Calculated properties

Al2Se3 [Cc] / DFT-r2SCAN / first-neighbor distance r(Al–Se): 2.31 Å
CaLa2MnO6 [R-3] / r2SCAN+U / O-site V_zz: 4.77 ×10²¹ V/m² / asymmetry parameter of the electric field gradient at O: 0.64 / O quadrupolar coupling magnitude: 2.95 MHz / highest-frequency O NQR line: 0.829 MHz
C2H6NiO6 [P21/c] / r2SCAN+U+rVV10 / ΔE_f: -1.07 eV atom⁻¹
Ba3AgBi2O9 [P-3m1] / DFT-r2SCAN / Ag 4d PDOS per atom integrated over occupied states: 9.2 / centre of gravity of the occupied Ag 4d states with respect to the Fermi energy: -4.08 eV / Ba 5p PDOS per atom integrated over occupied states: 5.9 / centre of gravity of the occupied Ba 5p states with respect to the Fermi energy: -11.64 eV / Bi 6s PDOS per atom integrated over occupied states: 1.1 / centre of gravity of the occupied Bi 6s states with respect to the Fermi energy: -9.17 eV
SnVCl6 [P-31c] / r2SCAN+U+rVV10 / V spin moment magnitude (with SOC): 2.39 μ_B
NaCuThSe3 [Cmcm] / r2SCAN+rVV10 / hole effective mass along a: 0.76 m₀ / hole effective mass along the c axis: 2.6 m₀ / hole effective mass along the b axis: 2.9 m₀
Rh2ZrGa [Fm-3m] / DFT-r2SCAN / DOS at E_F: 0.79 per eV per atom
BaLaAu4 [I-4m2] / DFT-r2SCAN / DOS at E_F: 0.54 per eV per atom